First-principles data

When a Zn atom (neighbours O at 1.85, 1.90 and 2.04 Å; nearest metal Ga at 3.15 Å; 1.81 Å from the defect) at an O vacancy (charge +2; the missing O was bonded to 2 In, 1 Ga and 1 Zn; nearest metals Zn at 1.8 Å, Ga at 2.5 Å, In at 2.6 Å, In at 2.7 Å and Zn at 3.5 Å) in amorphous In-Ga-Zn oxide (In:Ga:Zn = 4:2:3) is calculated with LAK on r2SCAN geometries (remark: such values missed their lab check; a learned potential made the glass; the structure isn't a minimum in HSE06), the ⁶⁷Zn quadrupole coupling constant (C_Q) is 49.5 MHz and the electric field gradient asymmetry parameter is 0.74.

We ran PBEsol on r2SCAN geometries on La_Ti in a-TiN (unweighted average over sites) (remark: not checked against measurements; a learned potential made the glass; sites were chosen for an easy hop of the host's atom) and found that its ΔE‡ for the hop into a neighboring Ti vacancy is 0.77 eV.

We ran LAK on r2SCAN geometries on an O atom (bonded to 2 In and 1 Ga; 3.79 Å from the defect) at interstitial H (charge -1; as a hydroxyl; nearest metals Ga at 2.4 Å, In at 2.7 Å, In at 2.8 Å, In at 2.8 Å and In at 3.2 Å) in amorphous indium gallium oxide with an atomic In:Ga ratio of 2:1 (remark: such values missed their lab check; a learned potential made the glass; it may ionize in a larger cell; metals trap two of the electrons, and in HSE06 such forms are almost never as stable as charge +1) and found that its ¹⁷O quadrupolar coupling constant C_Q is 4.79 MHz.

We ran r2SCAN + Boltzmann transport with a constant mean free path on CuSiY (No. 194) (at the r2SCAN equilibrium geometry) (remark: this method missed its lab check; the mean Hall coefficient's sign depends on the scattering that is assumed) and found that its low-field Hall coefficient R_0 for H ∥ a at T = 295 K is -6.64 ×10⁻¹⁰ m³/C, its low-field ordinary Hall coefficient R_H at 295 K for B ∥ c is -5.61 ×10⁻¹⁰ m³/C and its orientationally averaged weak-field ordinary Hall coefficient at 295 K is -6.30 ×10⁻¹⁰ m³/C.